When gaseous Ru(dmbd)(CO)3⁻ (doublet, rearranged, anion of: tricarbonyl(2,3-dimethylbutadiene)ruthenium) is calculated with ωB97X-D3(BJ), the zero-point energy is 4.544 eV. When an isolated pair of neutral Cu and Cd atoms (lowest electronic state found, spin-unrestricted) is calculated with scalar-relativistic r²SCAN, the net number of unpaired spins (2.2 Å apart) is 1 and the net number of unpaired spins (2.4 Å apart) is 1.